intermetallic FeCo2Ni2 (10-11) in R-3m, rhombohedral, 8.5 Å thick film; r2SCAN meta-GGA; surface energy: 2.6 J/m²